Simulation summary

| crystal | space group | functional | formation enthalpy [eV atom⁻¹] |
|---|---|---|---|
| monoclinic Hf5MgN6 | C2/m | DFT-PBEsol | -1.79 |
| monoclinic Ir3Ca4O10 | P2_1/c | DFT-r2SCAN | -1.94 |